First-principles data

gaseous MnBr(CO)3⁻, doublet, anion of: bromotricarbonylmanganese; ωB97X-D3(BJ); largest ∠C–Mn–C: 100 °